Task: estimate the r2SCAN result for a Zn atom (bonded to 4 O at 1.93 to 2.14 Å) in amorphous ternary oxide containing gallium and zinc in a mole ratio of 1 to 1 (melt-quench model no. 2, without defects) (remark: such values missed their lab check; a learned potential made the glass).
Answer: electric quadrupole interaction constant C_Q(⁶⁷Zn) 24.1 MHz and η (EFG) 0.56

Task: estimate the PBEsol ΔSCF on r2SCAN+rVV10 geometries result for an S atom (in SH; bonded to H, and to Zn of the surface; accepting 2 H bonds from O, donating an H bond to O) of reacted H2S (split into SH (on Zn) and H (on O)) on a-InGaZnO4 with OH coverage of 6.9 nm⁻² (0.86 nm⁻² coverage) (remark: its lab check passed, but had no case like this; one small patch, and a learned potential made the glass; the surface is metastable, as it has a lower form; other products may be lower).
Answer: S 2p3/2 binding energy (referenced to the vacuum level of the adsorbate-free surface, calibrated to one measured line) 166.59 eV

Task: estimate the r2SCAN result for interstitial B at the Σ5 (310)[001] symmetric tilt grain boundary in fluorite CoSi2 (1.12 solute atoms per nm²) (remark: not checked against measurements; a lower structure may exist).
Answer: segregation energy from the same sort of site in bulk CoSi2 (negative if bound) at the most stable site -2.69 eV

Q: What does RPBE//rev-vdW-DF2 give for atomic I adsorbed on Si/Ti-terminated C54-TiSi2(131) (axes a < b < c) (remark: the same calculation in rev-vdW-DF2 missed its lab check)?
A: The E_ads (negative if bound) is -2.70 eV and the formation energy relative to HI(g) and H2(g) is -1.66 eV.

Q: What does r2SCAN-D4//PBE0-D3(BJ) give for the gas-phase reaction GaBr3(CO) → GaBr3 + CO (remark: this method missed its lab check)?
A: The bond dissociation enthalpy at 298 K is 29.2 kJ/mol.

Q: What does PBE0-D3(BJ)/SMD//B3LYP-D4 give for the reaction of H2O with Si(GeH3)4 in water to give Si(OH)(GeH3)3 and GeH4 (purely implicit solvation in pure water, undissociated molecules at 1 M) (remark: checked against only a few measurements)?
A: The reaction free energy at 25 °C is -23.0 kJ/mol.

Task: estimate the r2SCAN+rVV10 result for one Kr atom in low-density a-SiO2 (at rest in the deepest energy well of a single cell, centered 3.35 Å from the closest atom of the undisturbed matrix, with a closest contact of 3.38 Å between Kr and O) (remark: the glass is a bond-switching model).
Answer: Bader atomic charge Q(Kr) 0.01 e, maximum atomic displacement of the glass 0.03 Å and energy cost of deforming the glass 0.00 eV

Task: estimate the harmonic transition-state theory on rev-vdW-DF2 result for CHCCHCHCHC* → CHCCH* + CHCHC* on Si-terminated IrSi(011) (b < a < c) (remark: this method missed its lab check on barriers).
Answer: log10(k_1/s⁻¹), forward step, T = 200 °C -0.5, log10(k_1/s⁻¹), forward step, T = 300 °C 1.9, log10(k_1/s⁻¹), forward step, T = 400 °C 3.5 and 300 °C reverse rate constant per site at unit coverages, log10(k/s⁻¹) 3.1

Q: What does HSE06 on r2SCAN geometries give for an In atom (bonded to 5 O; to 6 O without the defect; 2.71 Å from the defect) at an O vacancy (charge 0; the missing O was bonded to 3 In and 1 Ga; nearest metals In at 1.7 Å, In at 2.0 Å, Ga at 2.2 Å, In at 2.7 Å and Ga at 3.3 Å) in amorphous ternary oxide containing indium and gallium in a mole ratio of 2 to 1 (remark: such values missed their lab check, which had only other elements; a learned potential made the glass; includes a lasting rearrangement of the glass)?
A: The ¹¹⁵In quadrupolar coupling constant C_Q is 262 MHz.

Task: estimate the PBEsol ΔSCF on r2SCAN+rVV10 geometries result for an O atom (bonded to C, and to Zr of the surface; accepting an H bond from O) of intact adsorbed hexafluoroacetylacetone (enol) on bare monoclinic ZrO2(-111) (coverage 0.75 per nm²) (remark: not checked against measurements; at best metastable, as a reacted form is lower).
Answer: core-level O 1s binding-energy shift (relative to O bonded to C in gaseous Hhfac) -2.38 eV

Q: What does LDA on r2SCAN+rVV10 geometries give for a wurtzite Al0.67Sc0.33N(0001) film sandwiched between Hf-terminated HfN(111) electrodes under short-circuit conditions (film thickness 8 cation planes, less abundant cation ordered in zigzag chains, rock-salt-structured HfN strained in-plane to match the film, atomically sharp interfaces, single-domain state) (remark: not checked against measurements; a band edge is near the Fermi level in r2SCAN+rVV10, so carriers may spill into the film)?
A: The out-of-plane electric field E_z inside the film (negative if antiparallel to P) is -2.3 MV/cm.

Q: What does ωB97M-V//ωB97X-D3(BJ) give for the gas-phase dissociation Ti(NMe2)2(OH)⁻ → Ti(NMe2)2⁻ + OH (remark: not checked against measurements; a ground state's spin is unsure; spin-contaminated)?
A: The D(0 K) is 4.90 eV.